DFT results

formula; symmetry; case; theory; remark; isotropic part of the ¹¹⁵In hyperfine interaction [MHz]; ¹¹⁵In anisotropic HF coupling A_aniso (A∥ = A_iso + 2A_aniso) [MHz]
bixbyite In₂O₃; #206; Os_In, charge +2, spin 3/2, on the In site with 6 O at a mean 2.18 Å, about S6 symmetry, nucleus: In with 6 O at 2.10 to 2.33 Å, 3.37 Å from the atom with the most spin, mean of 6 alike; DD-PBE0 on HSE06 geometries; the isotropic part lacks core polarization; 56.3; 2.87
InGaZnO₄; #10; Li_Zn–Fᵢ complex, Ga and Zn ordered in rows, charge -1, spin 1/2, about C1 symmetry, nucleus: In with 6 O at 2.14 to 2.23 Å, 5.04 Å from the atom with the most spin; PBEsol on HSE06 geometries; the isotropic part lacks core polarization; -4.59; 0.19
ZB InP; -; N_P–P_In complex, charge +1, spin 1/2, about C3v symmetry, nucleus: In with 4 P at 2.54 to 2.61 Å, 7.05 Å from the atom with the most spin, mean of 3 alike; DD-PBE0 on HSE06 geometries; "this charge is never the stable one; the isotropic part lacks core polarization"; 16.8; 2.39